{"formula": "Cd7Se5Te2", "sg": "I-4m2", "case": "neutral Cd-site vacancy (site 4 of 4), 28-atom host supercell, chemical potentials taken from the elemental phases", "xc": "PBEsol", "defect formation energy [eV]": 2.27}
{"formula": "GaAlAsSb", "sg": "P-4m2", "case": "neutral Al vacancy (next to 4 As), 32-atom cell, from the pure elements", "xc": "r2SCAN", "defect formation energy [eV]": 3.79}
{"formula": "RuIrCu2Al8", "sg": "C222", "case": "neutral Cu-on-Al antisite (next to 11 Al, 2 Cu and 2 Ru), 36-atom cell, from the pure elements", "xc": "r2SCAN", "defect formation energy [eV]": 1.01}
{"formula": "WPt6In", "sg": "P4/mmm", "case": "neutral W-site vacancy, 32-atom host supercell, chemical potentials taken from the elemental phases", "xc": "HSE06", "remark": "doubtful: it includes the strain energy of another functional's geometry", "defect formation energy [eV]": 0.07}